Q: What does RPBE give for diffusion of the N vacancy along the (0001) twin boundary in WC-type TaN (remark: not checked against measurements)?
A: The migration activation energy E_a,m parallel to [11-20] is 3.69 eV, the migration activation energy E_a,m parallel to [-1100] is 3.69 eV, the migration barrier along the easiest direction, referenced to bulk is -0.08 eV and the migration barrier in the easiest direction minus the bulk's, plus the segregation energy is -1.84 eV.

Q: What does r²SCAN give for Si(ads) on the MnP-type RhSi(010) surface (Rh/Si termination) (unreconstructed) (remark: this method missed its lab check on pure metals' adatoms)?
A: The barrier height for migration along the [100] direction is 1.03 eV, the diffusion activation energy parallel to [100], including the defect formation energy, for the stoichiometric crystal at 300 °C is 1.38 eV, the migration barrier across [100] is 1.17 eV and the ΔE_f + ΔE_m for diffusive transport perpendicular to [100], stoichiometric crystal at 300 °C is 1.52 eV.

Task: estimate the PBEsol result for a vacant Zr site in Zr2Si (I4/mcm, tetragonal) (remark: the same calculation in r2SCAN missed its lab check on diffusion in compounds).
Answer: migration barrier in the basal plane 1.64 eV, activation enthalpy of diffusion perpendicular to c, ΔH_f + ΔH_m, at stoichiometry and 300 °C 5.52 eV, activation energy for migration along [001] 1.64 eV and c-axis diffusion activation energy Q, E_f + E_m, stoichiometric composition at 300 °C 5.52 eV

Q: What does r²SCAN give for a native Si interstitial in CoSi2 (Fm-3m, cubic) (remark: this method missed its lab check on diffusion in compounds; its lowest form is Si on Co's site plus Co interstitial)?
A: The migration barrier E_m is 2.88 eV, the activation enthalpy of diffusion, ΔH_f + ΔH_m, at stoichiometry and 300 °C is 4.34 eV and the migration barrier E_m (reference: lowest metastable intermediate on the minimum-energy path) is 1.96 eV.

Q: What does RPBE give for the Al adatom on Al-terminated D022 Al3Ta(101) (ideal cut, lowest-energy termination) (remark: the same calculation in r2SCAN missed its lab check on pure metals' adatoms; this ideal face wouldn't be stable in equilibrium)?
A: The barrier height for migration along the [010] direction is 0.75 eV and the migration barrier across [010] is 1.13 eV.

Q: What does optB86b-vdW on r2SCAN geometries give for Mo migration by the vacancy mechanism in Ru (P63/mmc) (on Ru's site, paired with a vacancy of Ru) (remark: not checked against measurements)?
A: The 3D migration barrier is 2.27 eV, the energy of the highest solute–vacancy exchange transition state above the lowest-energy solute–vacancy pair is 1.56 eV and the impurity–vacancy binding energy (positive if attractive) is 0.02 eV.

Task: estimate the PBEsol result for the Ir adatom on fcc Ir(311) (in a larger cell of 165 sites, ideal cut) (remark: the same calculation in r2SCAN missed its lab check).
Answer: barrier height for migration along the [0-11] direction 1.05 eV and migration barrier across [0-11] 1.80 eV

Q: What does PBEsol give for adsorbed atomic V on Al-terminated Al3V(001) (D0_22 structure) (ideal surface with the energetically preferred termination) (remark: the same calculation in r2SCAN missed its lab check on pure metals' adatoms; its lowest form is V on Al's site plus Al adatom; may not be converged with the cell's size; uses lower magnetic states in which it wasn't relaxed; this ideal face wouldn't be stable in equilibrium)?
A: The diffusion barrier E_m is 1.98 eV, the effective diffusion barrier, formation energy plus migration barrier, stoichiometric crystal at 300 °C is 3.15 eV and the saddle-point energy relative to the unreconstructed defect is 0.68 eV.

Task: estimate the RPBE result for the Al vacancy on fcc Al(110) (in a larger cell of 160 sites, ideal cut) (remark: the same calculation in r2SCAN missed its lab check on pure metals' adatoms; this ideal face wouldn't be stable in equilibrium).
Answer: barrier height for migration along the [-110] direction 0.53 eV and migration barrier across [-110] 0.53 eV

Task: estimate the r²SCAN result for Ni migration by the vacancy mechanism in TaSi2 (P6222) (on Si's site, paired with a vacancy of Si) (remark: not checked against measurements; activation energies built on it missed their lab check).
Answer: energy barrier for migration parallel to [001] 1.02 eV, upper-bound activation energy for migration in three dimensions 1.13 eV and energy of the highest solute–vacancy exchange transition state above the lowest-energy solute–vacancy pair 1.02 eV

Task: estimate the PBEsol result for the Al–vacancy pair moving on the Mo sublattice in body-centered cubic Mo (path: the lowest for long-range travel).
Answer: migration barrier E_m 1.43 eV

Q: What does PBEsol on r2SCAN geometries give for vacancy-mediated migration of Cu in NbN (P-6m2, hexagonal) (replacing niobium, with a niobium-site vacancy as its partner) (remark: not checked against measurements; activation energies built on it missed their lab check)?
A: The migration barrier within the (001) plane is 2.39 eV, the upper-bound activation energy for migration in three dimensions is 3.69 eV and the energy of the highest solute–vacancy exchange transition state above the lowest-energy solute–vacancy pair is 0.87 eV.

Task: estimate the r²SCAN result for Al interstitial migration in ZB GaAs (path: the lowest for long-range travel, charge +3).
Answer: migration barrier E_m 0.92 eV

Q: What does RPBE on r2SCAN geometries give for Fe interstitial migration in NiSi (Pnma, orthorhombic) (lattice parameters b < a < c) (remark: not checked against measurements)?
A: The energy barrier for migration parallel to [010] is 2.37 eV, the migration barrier within the (100) plane is 2.53 eV, the 3D migration barrier is 2.93 eV, the solution energy at the highest saddle point, relative to bulk Fe is 3.14 eV, the E_int − E_min, with E_int for the true interstitial and E_min for the lowest-energy form, on a host site is 0.82 eV and the migration barrier for purely interstitial diffusion, without occupying a host lattice site is 2.11 eV.

Task: estimate the r²SCAN result for diffusion of the Si vacancy along the coincidence interface of tetragonal WSi2(110) with Si-terminated 3C-SiC(111) (matched at 4:9 surface cells, rotated by 0.2°, SiC strained by -1.7% and -2.5%) (remark: this method missed its lab check; an idealized interface).
Answer: migration activation energy E_a,m parallel to [-111] 0.76 eV, in-plane diffusion barrier ⊥ [-111] 0.76 eV, migration barrier along the easiest direction, referenced to bulk 0.08 eV and migration barrier in the easiest direction minus the bulk's, plus the segregation energy -0.32 eV

Task: estimate the r²SCAN result for Ni migration by the interstitial mechanism in TiB2 (P6/mmm) (remark: not checked against measurements).
Answer: migration barrier within the (001) plane 0.32 eV and upper-bound activation energy for migration in three dimensions 1.52 eV

Q: What does RPBE give for a vacant Si site in CaSi2 (R-3m, rhombohedral) (remark: the same calculation in r2SCAN missed its lab check on diffusion in compounds; a lower path may exist)?
A: The activation energy for migration along [001] is 4.55 eV and the c-axis diffusion activation energy Q, E_f + E_m, stoichiometric composition at 300 °C is 5.37 eV.

Q: What does RPBE on r2SCAN geometries give for Co interstitial migration in Ti3SiC2 (P63/mmc, hexagonal) (remark: not checked against measurements)?
A: The migration barrier within the (001) plane is 0.30 eV, the upper-bound activation energy for migration in three dimensions is 5.63 eV and the solution energy at the highest saddle point, relative to bulk Co is 0.77 eV.

Q: What does r²SCAN give for vacancy-mediated migration of Mo in Al3Sc (Pm-3m, cubic) (replacing aluminum, with an aluminum-site vacancy as its partner) (remark: not checked against measurements; activation energies built on it missed their lab check)?
A: The 3D migration barrier is 2.03 eV and the energy of the highest solute–vacancy exchange transition state above the lowest-energy solute–vacancy pair is 2.03 eV.

Task: estimate the PBEsol on r2SCAN geometries result for Si diffusion via vacancies in MoSi2 (I4/mmm, tetragonal) (diffusion of the material's own atoms) (remark: not checked against measurements; activation energies built on it missed their lab check).
Answer: migration barrier within the (001) plane 0.57 eV and upper-bound activation energy for migration in three dimensions 1.21 eV

Task: estimate the HSE06 result for Be interstitial migration in monoclinic ZrO2 (P21/c, monoclinic) (path: the lowest for long-range travel along one line, charge +2) (remark: not checked against measurements).
Answer: migration barrier E_m 0.57 eV, migration volume (positive if pressure raises the barrier) 2.7 Å^3, dE_m/dε for in-plane biaxial strain, (001) plane (ε > 0 in tension) 6 meV/% and strain derivative of the migration barrier for uniaxial stress along [100] (tensile strain positive) -33 meV/%

Task: estimate the HSE06 result for Fe migration by the interstitial mechanism in bixbyite In2O3 (Ia-3) (path: the lowest for long-range travel, charge +3) (remark: not checked against measurements).
Answer: migration barrier E_m 1.13 eV and migration volume (positive if pressure raises the barrier) 5.9 Å^3

Task: estimate the RPBE on r2SCAN geometries result for Re diffusion via vacancies in Re (P63/mmc, hexagonal) (diffusion of the material's own atoms) (remark: not checked against measurements).
Answer: 3D migration barrier 1.61 eV

Q: What does PBEsol give for Au migration by the vacancy mechanism in Rh (Fm-3m) (path: the lowest for long-range travel, on Rh's site, paired with a vacancy of Rh)?
A: The migration barrier E_m is 2.06 eV.

Q: What does optB86b-vdW on r2SCAN geometries give for vacancy-mediated migration of Rh in CuAl2 (I4/mcm, tetragonal) (replacing aluminum, with an aluminum-site vacancy as its partner) (remark: not checked against measurements; a lower resting form in this method isn't counted; activation energies built on it missed their lab check)?
A: The 3D migration barrier is 0.84 eV and the energy of the highest solute–vacancy exchange transition state above the lowest-energy solute–vacancy pair is 0.84 eV.

Q: What does PBEsol give for the Zr vacancy on Al-terminated L12 Al3Zr(110) (ideal surface with the energetically preferred termination) (remark: the same calculation in r2SCAN missed its lab check on pure metals' adatoms; a lower path may exist)?
A: The barrier height for migration along the [001] direction is 2.71 eV and the diffusion activation energy parallel to [001], including the defect formation energy, for the stoichiometric crystal at 300 °C is 4.17 eV.

Task: estimate the r²SCAN result for the S–vacancy pair moving on the O sublattice in sapphire (Al2O3) (path: the lowest for long-range travel, charge +2) (remark: not checked against measurements).
Answer: migration barrier E_m 2.34 eV

Q: What does RPBE give for diffusion of the Ni self-interstitial in bulk fluorite NiSi2 (remark: not checked against measurements; a path might leave an antisite behind)?
A: The migration activation energy is 1.40 eV.

Task: estimate the PBEsol on r2SCAN geometries result for vacancy-mediated migration of Cu in WSi2 (I4/mmm, tetragonal) (replacing silicon, with a silicon-site vacancy as its partner) (remark: not checked against measurements; activation energies built on it missed their lab check).
Answer: migration barrier within the (001) plane 0.67 eV, upper-bound activation energy for migration in three dimensions 1.84 eV and energy of the highest solute–vacancy exchange transition state above the lowest-energy solute–vacancy pair 0.67 eV

Q: What does PBEsol give for F migration by the interstitial mechanism in Ag (Fm-3m) (path: the lowest for long-range travel)?
A: The migration barrier E_m is 0.30 eV.

Q: What does r²SCAN give for Li migration by the interstitial mechanism in ZrN (Fm-3m) (remark: not checked against measurements)?
A: The 3D migration barrier is 1.42 eV and the solution energy at the highest saddle point, relative to bulk Li is 5.52 eV.

Q: What does RPBE on r2SCAN geometries give for Cu interstitial migration in Ta4N3 (I4/mmm, tetragonal) (alloy with ordered site occupancies) (remark: not checked against measurements; a lower path may be missing)?
A: The migration barrier within the (001) plane is 4.02 eV, the upper-bound activation energy for migration in three dimensions is 4.24 eV and the solution energy at the highest saddle point, relative to bulk Cu is 7.37 eV.